First-principles data

Pd2Co3Si10 in R-3m by GGA-PBEsol → calculated VBM–CBM gap 0.00 eV
SrTiB₄C₄ in P4/m by PET-OMAD-S (machine-learned potential) → Voigt–Reuss–Hill shear modulus 99.67 GPa, polycrystalline Young's modulus (Hill) 249.2 GPa, C11 503.6 GPa, C12 210.2 GPa, C13 39.78 GPa, C33 178.3 GPa
CdZnAsI in R3m, -3% biaxial strain in the (0001) plane by GGA-PBEsol → average volume per atom 29.1 A^3/atom
SnSi₂O₆ in C2, under uniaxial strain of -1% in the [001] direction by GGA-PBEsol → electron band mass 0.56 m_e
RuNbO₄ in I4̄m2 by r²SCAN (remark: doubtful) → net magnetic moment μ 0.17 μB/atom
Cd2In2O5 in P-3m1 by RPBE+D3 → electron band mass 0.17 m_e
MoWO₆ in P4mm, under uniaxial strain of +3% in the [100] direction by HSE06@PBE → calculated VBM–CBM gap 1.76 eV
ScInGaN3 in Imm2 by optB88-vdW → electron band mass 0.20 m_e